DFT results

[RPBE] MgGa2SiAs4 (I-42m), (102) surface (remark: on (102), N next to Si, H to As): dissociative adsorption barrier of gas-phase NH3 (RPBE) = 0.14 eV, RPBE activation energy for NH3* dissociation = 1.05 eV, NH3 dissociation TS energy (RPBE) = 0.138 eV, E_ads(dissociated NH3, adjacent fragments, RPBE) = -0.51 eV
[RPBE] orthorhombic CaCuSn3(1 3 1) surface (Cmmm) (remark: on (131), N next to Ca, H to Ca and Cu): dissociative adsorption barrier of gas-phase NH3 (RPBE) = 1.05 eV, RPBE activation energy for NH3* dissociation = 1.71 eV, NH3 dissociation TS energy (RPBE) = 1.050 eV
[RPBE] orthorhombic Ni2Ge(1 0 0) surface (remark: on (100), next to Ni): dissociative adsorption barrier of gas-phase NH3 (RPBE) = 0.91 eV, RPBE activation energy for NH3* dissociation = 1.63 eV, NH3 dissociation TS energy (RPBE) = 0.912 eV
[RPBE] tetragonal MgIn2SnAs4(1 0 2) surface (I-42m) (remark: on (102), N next to In, H to As): dissociative adsorption barrier of gas-phase NH3 (RPBE) = 0.59 eV, RPBE activation energy for NH3* dissociation = 1.44 eV, NH3 dissociation TS energy (RPBE) = 0.589 eV, E_ads(dissociated NH3, adjacent fragments, RPBE) = 0.40 eV
[RPBE] orthorhombic YCoSn(1 0 1) surface (Pnma) (remark: on (101), with the saddle 0.05 eV below the gas): dissociative adsorption barrier of gas-phase NH3 (RPBE) = 0.00 eV